Calculated properties

Calculations on one Y atom on free-standing pristine monolayer InSe with r2SCAN+rVV10 (remark: this method missed its lab check; may not be converged) yield an energy relative to the free atom (at the transition state for passing through) of -2.07 eV and an energy relative to bulk Y (at the transition state for passing through) of 2.26 eV. Calculations on Ru adatom on freestanding perfect graphene, biaxially stretched by 2% with RPBE on r2SCAN+rVV10 geometries (remark: the same calculation in r2SCAN+rVV10 missed its lab check; the saddle is unconfirmed) yield an energy relative to the free atom (at the transition state for passing through) of 5.97 eV.